{"formula": "amorphous SiC:H dielectric whose H atomic fraction is 42% (represented by Si40C44H60)", "case": "reaction Si-H + CH3OH → Si-OCH3 + H2 of one molecule with one Si-H bond, at one 1.49 Å bond picked as typical, with the attacked Si bonded to 1 H and 3 C, and the leaving H to 1 Si, with the molecule beside it, before it reacts", "xc": "r2SCAN+rVV10", "remark": "the glass is a bond-switching model", "Bader charge on Si at the site of attack [e]": 2.76, "Bader charge of the leaving hydrogen [e]": -0.67, "Bader charge of the oxygen from the molecule [e]": -1.19, "atoms-in-molecules (AIM) net charge of the transferred hydrogen [e]": 0.61}